DFT results

[r²SCAN] Hf4C3N in Pm-3m, no. 221, Nb incorporated on the Hf sublattice (next to 6 C), 1 in 16: electronic DOS in a window of about ±0.4 eV centered on the Fermi energy = 0.188 states/eV per atom
[PBEsol] WO2F2, neutral F vacancy in a sheet, 20-atom cell: vertical distance between the top and bottom atoms = 4.009 Å, mean radial displacement of the defect's first coordination shell (positive outward) = 0.305 Å, largest host-atom relaxation distance = 0.396 Å
[PBE] MnCrO4 in Cmmm, no. 65, neutral Mn-on-Cr antisite defect, 24-atom cell: electronic DOS in a window of about ±0.4 eV centered on the Fermi energy = 0.321 states/eV per atom, near-E_F spin polarization = -58.71 %, total magnetic moment per cell = 2.959 μ_B, maximum spin magnetic moment on a single atom = 2.544 μ_B
[LDA] ordered Sn0.5Ge0.5O2 in P-42_1m, no. 113, neutral Sn vacancy, 24-atom cell (remark: doubtful: the moment doesn't fit the electron count, so bands are partly filled on this k-mesh): total magnetic moment per cell = 3.862 μ_B, maximum spin magnetic moment on a single atom = 0.490 μ_B